CuAgBaO₄ (space group Amm2); r²SCAN+rVV10; magnetic moment per atom: 0.00 μ_B/atom
Tc3Al (space group Fm-3m); DFT (r2SCAN); magnetic moment per atom: 0.00 μ_B/atom
Ni₃K₂S₄ (space group Fddd); DFT (PBE); magnetic moment per atom: 0.00 μ_B/atom
Al₂Ni₂Si (space group P3m1); DFT (PBEsol); magnetic moment per atom: 0.00 μ_B/atom
BaP₇ (space group P1̄); r²SCAN+rVV10; magnetic moment per atom: 0.00 μ_B/atom
Ba₄P₂O (space group Cmce); r²SCAN+rVV10; magnetic moment per atom: 0.00 μ_B/atom
MoKO₃ (space group Pm3̄m); r²SCAN+U (remark: the magnetic order is undecided); magnetic moment per atom: 0.20 μ_B/atom
ordered Ga₀.₅Al₀.₅N (space group Pmc2₁); DFT (PBE); magnetic moment per atom: 0.00 μ_B/atom
TaBeB2 (space group Cmcm); DFT (r2SCAN); magnetic moment per atom: 0.00 μ_B/atom
GaPbLiF₆ (space group P3̄1c); DFT (r2SCAN); magnetic moment per atom: 0.00 μ_B/atom
CoBaN (space group Cmcm); DFT (r2SCAN); magnetic moment per atom: 0.00 μ_B/atom
Be₂ZnN₂ (space group R3m); hybrid DFT (HSE06); magnetic moment per atom: 0.00 μ_B/atom
AlDyGe (space group Cmcm); DFT (PBE) (remark: 4f moments left out); magnetic moment per atom: 0.00 μ_B/atom
dolomite CaMg(CO3)2 (space group R-3); PBE0; magnetic moment per atom: 0.00 μ_B/atom
Sn₂CuCoSc₂ (space group P3m1); DFT (r2SCAN); magnetic moment per atom: 0.00 μ_B/atom
MoTl₂KF₆ (space group Fm3̄m); DFT (PBE); magnetic moment per atom: 0.00 μ_B/atom
Be₂Hf (space group P6₃/mmc); DFT (r2SCAN); magnetic moment per atom: 0.00 μ_B/atom
zinc-blende AlP (space group F-43m); hybrid DFT (HSE06); magnetic moment per atom: 0.00 μ_B/atom
Hf2Re3Ir (space group P63/mmc); DFT (r2SCAN); magnetic moment per atom: 0.00 μ_B/atom
Ni₂La₂O₅ (space group C2/c); r²SCAN+U; magnetic moment per atom: 0.00 μ_B/atom
GaGe₂As₃ (space group R3m); r²SCAN+D4; magnetic moment per atom: 0.00 μ_B/atom
Cr₂Fe₄O₉ (space group Cm); r²SCAN+U; magnetic moment per atom: 0.00 μ_B/atom
VLa₃As₅ (space group P6₃/mcm); DFT (PBE); magnetic moment per atom: 0.12 μ_B/atom
MnIrSn (space group P4/nmm); DFT (r2SCAN); magnetic moment per atom: 1.42 μ_B/atom